wurtzite AlN (space group P63mc), Li on Al's site next to Ti on Al's site, charge -1 by r2SCAN meta-GGA -> Bader charge of one N atom 1.3 Å from the defect center -1.97 e, Bader charge of one N atom 2.0 Å from the defect center -2.35 e, average Bader charge of 2 N atoms 2.6 Å from the defect center -2.16 e, average Bader charge of 2 Al atoms 2.7 Å from the defect center 2.40 e, average Bader charge of 2 N atoms 3.1 Å from the defect center -2.35 e, Bader charge of one N atom 3.3 Å from the defect center -2.18 e
bare InP(110), N atom (bonded to 2 C and Si) of intact adsorbed SiMe2(NMe2)2, coverage 0.68 per nm² by r2SCAN on r2SCAN+rVV10 geometries -> N Bader charge (ground state) -1.58 e, Bader charge of N with the core hole (hole charge included) -1.34 e, core-hole-induced increase in the adsorbate's Bader electron count (overestimates CT) 0.11
F-terminated monoclinic HfO2(001) (7.6 bridging F/nm²), N atom (bonded to 3 H, and to Hf of the surface; donating an H bond to O) of intact adsorbed NH3, coverage = 0.95/nm2 by r2SCAN on r2SCAN+rVV10 geometries (remark: one of several forms of this termination; the surface is metastable, as it has a lower form) -> N Bader charge (ground state) -1.30 e, Bader charge of N with the core hole (hole charge included) -1.32 e, core-hole-induced increase in the adsorbate's Bader electron count (overestimates CT) 0.17
hydroxylated β-Ga2O3(010), with 5.8 terminal OH and 5.8 bridging OH per nm², N atom (in NH2; bonded to 2 H, and to Ga of the surface; accepting an H bond from O) of the adsorbed product of the step OH* + NH3 → NH2* + H2O, coverage 0.73 per nm² by r2SCAN on r2SCAN+rVV10 geometries (remark: the product may have lower forms) -> N Bader charge (ground state) -1.32 e, Bader charge of N with the core hole (hole charge included) -1.22 e, core-hole-induced increase in the adsorbate's Bader electron count (overestimates CT) 0.35
beta-Si3N4 (space group P63/m), complex formed by silicon-site carbon and silicon-site hafnium, net charge -2 e by r2SCAN meta-GGA -> Bader charge of one N atom 1.0 Å from the defect center -1.75 e, Bader charge of one N atom 2.0 Å from the defect center -1.95 e, Bader charge of one N atom 2.2 Å from the defect center -2.15 e, Bader charge of one N atom 2.5 Å from the defect center -2.22 e, Bader charge of one Si atom 2.7 Å from the defect center 3.08 e, Bader charge of one Si atom 2.8 Å from the defect center 3.08 e
clean GaN(10-10) slab, N atom (bonded to N and O) of intact adsorbed N2O, coverage = 1.01/nm2 by r2SCAN on r2SCAN+rVV10 geometries -> N Bader charge (ground state) 0.17 e
single N atom inserted into amorphous Ti35Al15N50, in one cell, at the highest saddle of the easiest endless path, with nearby atoms Al 1.87, Ti 1.87, Ti 2.30, Ti 2.36 Å away by r2SCAN meta-GGA (remark: a learned potential made the glass) -> atoms-in-molecules (AIM) net charge on the N atom -1.74 e, N partial volume (approx.) 6.3 Å^3, change in total magnetic moment of the supercell when N is added -0.20 Bohr magnetons, maximum host-atom displacement (N atom) 1.84 angstrom
amorphous InGaZnO4 with 6.9 OH per nm², N atom (in C6H19N3OTa; bonded to 2 C and Ta, and to Ga of the surface) of the adsorbed product of the step O-Ta(NMe2)4* + H2O → O-Ta(NMe2)3(OH)* + HNMe2 (earlier: Ta(NMe2)5 binds at O-H and loses NMe2 as HNMe2), coverage 0.86 per nm² by r2SCAN on r2SCAN+rVV10 geometries (remark: one small patch, and a learned potential made the glass; the surface is metastable, as it has a lower form; the product may have lower forms) -> N Bader charge (ground state) -1.24 e, Bader charge of N with the core hole (hole charge included) -1.19 e, core-hole-induced increase in the adsorbate's Bader electron count (overestimates CT) 0.25